First-principles data

According to ωB97M-V//ωB97X-D3(BJ), dissociative electron attachment to gas-phase C2H5Br giving CH2BrCH2⁻ (a weakly bound complex of fragments) + H (parent molecule: bromoethane) (remark: not checked against measurements) has a thermochemical threshold at 0 K of 1.03 eV.

At the ωB97M-V//ωB97X-D3(BJ) level, the gas-phase ion-pair formation e⁻ + Si(iBu)F2 → Si(iBu)F⁺ + F⁻ + e⁻ (remark: not checked against measurements) shows a thermochemical threshold at 0 K of 9.89 eV.